compound, space group, system, theory, remark, result
rhombohedral Na2O6TeTi, R-3, -, r2SCAN+D3(BJ)-ATM, -, directionally averaged hole effective mass (harmonic mean) 2.413 m_0
Cs2CaCd2S4, C2/m, "(010) surface, 8.4 Å film", HSE06, -, surface energy 0.5 J m⁻²
argutite (GeO2), -, "Be_Ge center, on 1 of 16 sublattice sites", r²SCAN, -, substitution energy 3.2 eV
orthorhombic GePd5RuSi2, Amm2, -, HSE06, -, DOS within ~0.2 eV of EF 0.342 states/eV per atom
monoclinic Bi2S3Sb2Te3, Pm, -, HSE06+D3, -, calculated bandgap energy 0.6 eV
HgZn3Se4, P3m1, "(11-20) surface, 4.1 Å film", PET-OMAD-S (machine-learned potential), -, surface energy 0.2 J m⁻²
Ni2As, Fm-3m, "Fe substituting for Ni, 1 in 16", mBEEF, -, largest atomic spin magnetic moment 2.062 Bohr magnetons
trigonal Al3Ba2GaO8, P3, -, LAK, -, calculated bandgap energy 4.2 eV
orthorhombic BrI2KSr, Cmcm, "S_Br center, 25% S doping", r2SCAN+rVV10, -, net spin magnetization integrated over the cell 1 Bohr magnetons; largest atomic spin magnetic moment 0.781 Bohr magnetons
rhombohedral FeLa2LiO6, R-3, "Mg_Fe center, on 1 of 4 sublattice sites", r²SCAN, not the ground state, net spin magnetization integrated over the cell 6 Bohr magnetons; largest atomic spin magnetic moment 2.482 Bohr magnetons
MgO6Sc2Sn, -, "(10-10)-cut slab, about 9 Å thick, orientation given in the ordered crystal's axes, with aluminum in place of the outermost scandium", HSE06, -, E_vac − E_VBM 6.6 eV
cubic BiInRh, F-43m, -, r²SCAN, -, E_f -0.3 eV atom⁻¹
L12 Ni3Ge, Pm-3m, -, HSE12s, -, DOS within ~0.4 eV of EF 0.438 states/eV per atom
tetragonal Pd5Rh, P4/mmm, "(1 0 1)-oriented surface, 8.0 Å slab", MS-B86bl, -, work function Φ 4.7 eV
trigonal AlGaIn2P4, P3m1, "Al_i^{0} center, supercell size: 32 atoms", PBEsol, -, calculated occupied-unoccupied gap 0.000 eV
trigonal Ag2CoCu3, P-3m1, "(11-20)-oriented surface, 8.0 Å slab", GAM, -, work function Φ 4.1 eV
trigonal AgAu, P-3m1, "(0001)-oriented surface, 9.5 Å slab", EAM (force field), -, surface energy 1.1 J m⁻²
trigonal Co2La6Rh, P-31m, -, PET-OMat-S (machine-learned potential), -, E_f -0.2 eV atom⁻¹
orthorhombic KPtRbTe2, Imm2, -, HSE06, -, length of lattice vector a 4.005 angstrom; cell length b 8.088 angstrom; lattice parameter c 10.62 angstrom; ρ_calc 5.552 g/cm^3; average nearest-neighbor distance 3.027 angstrom; avg. distance from Rb to its 17 NNs 4.095 angstrom
cubic SnTi3, Pm-3m, "Pb_Sn center, on 1 of 8 sublattice sites", r2SCAN+SOC, -, DOS within ~0.4 eV of EF 1.346 states/eV per atom
orthorhombic Hf3P, Cmcm, -, PET-MAD-S 1.6 (machine-learned potential), -, min. optical phonon freq. at Γ (imag. as negative) 87.23 cm^-1
ZrTi2TaN4, P2/m, "Sn substituting for Zr, 1 in 4", HSE06, -, DOS within ~0.4 eV of EF 0.331 states/eV per atom
monoclinic As2Bi6SbSn3, C2/m, -, PBEsol, -, atomic volume 29 Å³ per atom
rhombohedral S2Se4Zr3, R3, -, HSE06+D3(BJ), -, calculated bandgap energy 1.2 eV
monoclinic AgCl6InK, C2, "(1 0 0)-oriented surface, 3.5 Å slab", LDA, -, work function Φ 6.4 eV
triclinic F2MgMn2O8P2, P-1, "Sn_P center, on 1 of 4 sublattice sites", HSE06, -, calculated max. energy gap near EF 3.004 eV; calculated occupied-unoccupied gap 3.004 eV; net spin magnetization integrated over the cell 1 Bohr magnetons; largest atomic spin magnetic moment 3.427 Bohr magnetons
tetragonal BaNiP2V, I-4m2, "(1 0 0)-oriented surface, 3.9 Å slab", MACE-MPA-0 (machine-learned potential), -, surface energy 1.0 J m⁻²
tetragonal CrMo2NPt, P4/mmm, "V_Mo^{0} center, 30-site supercell, all Δμ = 0 relative to the elemental phases", r²SCAN, doubtful, defect formation energy 0.9 eV
AlB2-type B2Y, -, "Rh_Y center, on 1 of 8 sublattice sites", r2SCAN+rVV10, -, substitution energy 1.5 eV
MnFeAu8Zn6, I4/mmm, -, WC, doubtful: it includes the strain energy of another functional's geometry, E_f -0.2 eV atom⁻¹
monoclinic Ag2AlNiTe4, C2, -, r²SCAN, -, DOS within ~0.4 eV of EF 0.629 states/eV per atom
tetragonal Al8Ti, I4/mmm, "(1 1 0)-oriented surface, 12.2 Å slab", LDA, -, surface energy 1.2 J m⁻²